DFT results

ωB97X-D3(BJ) gives the TS of the ligand exchange TaH3F2(g) + SiH4(g) → TaH4F(g) + SiH3F(g) (singlet path) a length of the breaking Ta–F bond of 2.15 angstrom, a Mayer bond index of the breaking Ta···F bond of 0.39, a length of the breaking Si–H bond of 1.63 angstrom, a Mayer bond index of the breaking Si···H bond of 0.56, an incipient Ta–H bond distance of 1.93 angstrom and a MBO of the forming Ta–H bond of 0.38.